Calculated properties

Ba2SnPbHf4O12 (Pmm2) was studied in PBE (remark: doubtful), where its mean distance from Pb to its nearest neighbour equals 2.391 Å.